Simulation summary

Within r²SCAN+D3(BJ), La₂H₂ClI₃ [No. 156] (using the Y₂H₂ClI₃ cell parameters) is found to have a lowest ω_opt(Γ) (< 0 if imaginary) of 22.39 cm-1. Within DFT (PBEsol), WZrSiGe [No. 25] is found to have a lowest ω_opt(Γ) (< 0 if imaginary) of 50.40 cm-1. Hf₂ZrS₃Se₃ [No. 156] (pressurized to 0.5 GPa) was studied in MACE-MPA-0+D3(BJ) (machine-learned potential), where its lowest ω_opt(Γ) (< 0 if imaginary) equals 18.03 cm-1. Mo3SSe5 [P3m1] was studied in r²SCAN+rVV10, where its lowest ω_opt(Γ) (< 0 if imaginary) equals 18.00 cm-1. intermetallic WNi₃ [No. 221] was studied in MACE-MPA-0 (machine-learned potential), where its lowest ω_opt(Γ) (< 0 if imaginary) equals 120.4 cm-1. IrSnSe4 [C2/m] (-0.8% biaxial strain in the (100) plane) was studied in r²SCAN+D3(BJ), where its lowest ω_opt(Γ) (< 0 if imaginary) equals 63.97 cm-1. Within MACE-MPA-0 (machine-learned potential), the hafnium zirconium titanium nitride HfZr₂TiN₄ [No. 65] is found to have a lowest ω_opt(Γ) (< 0 if imaginary) of 80.04 cm-1. TlGeSbBr₆ [No. 149] was studied in PET-OMat-S (machine-learned potential), where its lowest ω_opt(Γ) (< 0 if imaginary) equals -33.00 cm-1.